{"formula": "Si dangling bond (backed by two Ge and one O) with Al in place of the Si near the interface of HfO2/SiO2 on Si0.75Ge0.25(001) strained to Si", "case": "0.4 Å into the Si0.75Ge0.25 from interface 4, lower (001) face of Si0.75Ge0.25 against SiO2", "xc": "HSE06", "remark": "one site in one model; shallow levels aren't counted", "stable charge state across the Si0.75Ge0.25 band gap [e]": 0.00}
{"formula": "a Si vacancy near the interface of SiO2 on Si0.75Ge0.25(001) strained to Si", "case": "2.0 Å into the Si0.75Ge0.25 from interface 2, at a site bonded to 4 Si", "xc": "HSE06", "remark": "one site in one model; shallow levels aren't counted; the defect moves or rebonds away from this site; includes a wider rearrangement of the stack", "stable charge state across the Si0.75Ge0.25 band gap [e]": 0.00}